Calculated properties

barium neodymium uranium oxide Ba2NdUO6 [C2/m, monoclinic] / r²SCAN+U (remark: 4f levels left out) / energy above the convex hull 0.0 meV per atom / mass per unit volume 7.22 g cm⁻³ / total magnetization excluding 4f moments 0.00 μB per formula unit
ZnPbBP2O9 [P-1, triclinic] / r²SCAN / energy above the convex hull 90 meV per atom / cohesive energy of the solid 5.14 eV/atom / mass per unit volume 4.80 g cm⁻³ / ΔH_f (incl. SOC) -2.055 eV/atom
β-Pb3(PO4)2 [R-3m] / r²SCAN+rVV10 / energy above the convex hull 5 meV per atom / cohesive energy of the solid 5.12 eV/atom / mass per unit volume 7.78 g cm⁻³ / ΔH_f (incl. SOC) -2.021 eV/atom [experiment: Pb3(PO4)2 (hexagonal): formation enthalpy -2655 kJ/mol, or -2.117 eV/atom; Pb3(PO4)2 (low-temperature monoclinic, C2/c): density 7.38 g/cm³ (single crystal, directly measured density)]
sodium cerium actinium telluride Na2CeAcTe4 [P2/m, monoclinic] / r²SCAN+rVV10 / energy above the convex hull 4 meV per atom / cohesive energy of the solid 4.16 eV/atom / mass per unit volume 5.49 g cm⁻³ / ΔH_f (incl. SOC) -1.598 eV/atom